Sr₂Pd₂Ga (C2/c, No. 15) / PBEsol / minimum optical phonon frequency ω_min at the Γ point (imaginary modes negative): 71.52 cm⁻¹